DFT results

Task: estimate the RPBE//r2SCAN+rVV10 result for initially clean AlN(10-10) with 6.5 adsorbed HF molecules per nm² (surface unit cell of 0.93 nm²).
Answer: vacuum-level shift ΔE_vac from the unmodified surface, with the slab-interior potential as reference 2.23 eV

Q: What does ωB97M(2) with measured sublimation enthalpies and rev-vdW-DF2's formation energy of the solid give for the reaction Nb(N(CH3)2)5(g) + 19/2 SiH2Cl2(g) → NbSi2(s) + 4 SiHCl3(g) + 7/2 SiCl2(g) + 5 HCN(g) + 10 H2(g) + 5 CH4(g) (remark: the same calculation in ωB97M-V missed its lab check)?
A: The ΔH_rxn(298 K) is 7.52 eV.